DFT results

When Bi substituting for Mg (site 2 of 2) in Mg2GeSiO6 (R3) (1 in 8) is calculated with GGA-PBEsol, the computed max. energy gap near E_F is 3.229 eV and the computed E_gap (HOMO-LUMO) is 0.000 eV.